First-principles data

Q: What does rev-vdW-DF2 give for CCH2CCHCHCC* → CCHCHCC* + CH2C* on Ir(100) (remark: the barrier may be too low, as DFT didn't follow the whole path)?
A: The C···C distance in the TS, breaking bond is 2.54 Å, the imaginary frequency of the transition state (magnitude, rigid slab) is 192 cm^-1, the Bader charge on the adsorbate in the transition state (net) is -0.96 e and the ZPE difference between transition state and initial state is -0.12 eV.

Task: estimate the rev-vdW-DF2 result for CHCCHCH(O)CC* → CHCCHCHO* + C2* on Rh(100) (remark: the saddle has no imaginary mode on a rigid slab).
Answer: C···C distance in the TS, breaking bond 2.59 Å, Bader charge on the adsorbate in the transition state (net) -1.10 e and ZPE difference between transition state and initial state -0.08 eV

Q: What does rev-vdW-DF2 give for the reaction CCHCH2CHCCHCHCO* → CHCHCCHCH2CHC* + CO* on Pt(111)?
A: The C···C distance in the TS, breaking bond is 1.99 Å, the imaginary frequency of the transition state (magnitude, rigid slab) is 508 cm^-1, the Bader charge on the adsorbate in the transition state (net) is -0.29 e and the ZPE difference between transition state and initial state is -0.09 eV.